Calculated properties

We ran r2SCAN meta-GGA on the Al-vacancy pair (Al(Si)–Vac(O)) in zircon-type HfSiO4 (charge +1) and found that its Bader charge of one O atom 5.3 Å from the defect center is -1.45 e and its Bader charge of one O atom 5.5 Å from the defect center is -1.50 e.
We ran LAK on r2SCAN geometries on a Ga atom (bonded to 5 O; 3.40 Å from the defect) at an O vacancy (charge +2; the missing O was bonded to 2 In, 1 Ga and 1 Zn; nearest metals In at 2.3 Å, Zn at 2.3 Å, In at 2.9 Å, Ga at 2.9 Å and Ga at 3.4 Å) in amorphous InGaZnO_x (In/Ga/Zn molar ratio 2/3/1) (remark: such values missed their lab check; a learned potential made the glass) and found that its ⁷¹Ga C_Q is -12.2 MHz.
We ran LAK on r2SCAN geometries on an In atom (bonded to 5 O; 3.31 Å from the defect) at interstitial H (charge -1; as H on metal; nearest metals In at 1.9 Å, In at 2.0 Å, In at 2.9 Å, In at 3.3 Å and In at 3.4 Å) in amorphous In2O3 (remark: such values missed their lab check, which had only other elements; a learned potential made the glass; the structure isn't a minimum in HSE06; usually not the lowest form at this charge) and found that its QCC C_Q for In-115 is -164 MHz.
When the Y-vacancy pair (Y(Al)–Vac(N)) in w-AlN (charge -2, spin 1/2, about Cs symmetry, nucleus: Y with 4 N at 2.22 to 2.90 Å, part of the defect and with the most spin) is calculated with r2SCAN on HSE06 geometries (remark: hardly checked against measurements for such a metal; the orbital term is left out, and may be large; the isotropic part lacks core polarization), the A_iso(⁸⁹Y) is -27.3 MHz and the Y-89 axial HFCC b (A∥ = a_iso + 2b) is -12.3 MHz.
We ran r2SCAN+rVV10 on a free-standing (0001) film of 7 cation layers cut from wurtzite (P63mc) ZnO (2×2 cell, with 2 × (OH⁻ added on the positive face and H⁺ added on the negative face), doped with 1 Ca for Zn per 36 Å² cell, dopants in the outermost cation layer at the polarization's negative face) (remark: not checked against measurements) and found that its solution energy (taking up rock-salt CaO and giving off wurtzite ZnO) is 0.598 eV per Ca.
When the reaction Si-H* + Ge(OEt)4 → Si-Ge(OEt)3* + EtOH (ligand exchange on a hydrogen-ended surface) on Si(100)-(2×1) with a monolayer of hydrogen (one H on every dimerized Si) (1.18 nm² cell) is calculated with HSE06-D3(BJ)//r2SCAN+rVV10 with a ωB97M-V cluster correction (remark: not checked against measurements; crowded by its periodic images), the activation energy from the adsorbed state is 1.66 eV, the saddle-point energy relative to the reactant asymptote is 0.98 eV, the reverse barrier from the adsorbed products is 2.02 eV and the effective activation barrier E_eff (maximum height of any state above any preceding state, desorption included) is 1.66 eV.
We ran ωB97M-V//r2SCAN+rVV10 on the reaction C2H2(g) → C2H2* (addition to dangling bonds; one C atom bonds to each site) at two top atoms that face each other across a trough (bare C and bare C) on diamond (110) face with all other surface sites capped by H atoms (1.07 nm² cell) (remark: r2SCAN+rVV10 missed its lab check on barriers) and found that its activation energy from the adsorbed state is 0.59 eV, its ΔETS with reactants at infinite separation as reference is 0.31 eV, its activation energy of the reverse reaction is 5.35 eV and its overall kinetic barrier (largest cumulative energy climb between any state and a later one) is 0.59 eV.
When the reaction Al(N(CH3)2)3* → Al(N(CH3)2)2* + N(CH3)2* on Al-terminated θ-CuAl2(001) precovered with 8.2 Cl per nm² (1.83 nm² cell) is calculated with rev-vdW-DF2 (remark: this method missed its lab check on clean surfaces' barriers; the surface itself rearranges; the layer rearranges into a higher form than its reference, and a lower one may exist; getting through the layer probably has a higher barrier; only an estimate, as no saddle converged), the barrier height from the adsorbed reactant to the transition state is 1.22 eV and the transition-state energy referenced to the vapor-phase reactant is 0.50 eV.